| Crystal | Case | Theory | Remark | ¹¹⁵In quadrupole coupling C_Q (eQV_zz/h) [MHz] | η (EFG) |
|---|---|---|---|---|---|
| indium gallium oxide (amorphous, 2 In per 1 Ga) | In atom (neighbours O at 2.16, 2.19, 2.24, 2.24 and 2.29 Å; H at 1.89 Å; nearest metal In at 3.29 Å; 1.89 Å from the defect) at an O vacancy holding one H (charge +1; as H on metal; the missing O was bonded to 4 In; nearest metals In at 2.0 Å, In at 2.2 Å, In at 2.3 Å, In at 2.6 Å and In at 3.6 Å) | HSE06 on r2SCAN geometries | such values missed their lab check, which had only other elements; a learned potential made the glass | 84 | 0.40 |
| a-In₂O₃ | In atom (bonded to 5 O; 2.80 Å from the defect) at interstitial H (charge -1; as a hydroxyl; nearest metals In at 2.3 Å, In at 2.7 Å, In at 2.7 Å, In at 2.8 Å and In at 3.1 Å) | r2SCAN | such values missed their lab check, which had only other elements; a learned potential made the glass; it may ionize in a larger cell; metals trap two of the electrons, and in HSE06 such forms are almost never as stable as charge +1; includes a lasting rearrangement of the glass | 165 | 0.74 |